First-principles data

ordered Mg0.125Cd0.875S0.125Se0.875 in P3m1, (0001) in-plane biaxial strain of -1% / PBEsol / calculated smallest direct gap: 0.651 eV
2H-BaNiO3, (0001) in-plane biaxial strain of +1% / HSE06 / calculated smallest direct gap: 3.240 eV